Simulation summary

LAK on r2SCAN geometries run on Ti-doped GaAs (F-43m, 6.9×10²⁰ cm⁻³, 3.12% of Ga sites substituted), periodic doping, neutral charge state, lattice vectors held at pristine r2SCAN values, -42m symmetry at the dopant, SOC off (remark: not checked against measurements; another form is close in energy, and other methods may prefer it) finished: mean energy of the minority-spin Ti d level in the conduction band above the valence band edge = 2.11 eV, bottom of the minority-spin Ti d level in the conduction band above the valence band edge = 1.59 eV, highest energy of the minority-spin Ti d-like states in the conduction band above the top of the valence band = 3.07 eV, electron filling of the minority-spin titanium d level within the conduction band = 0.0 %, Ti weight of the minority-spin Ti d level in the CB = 57 %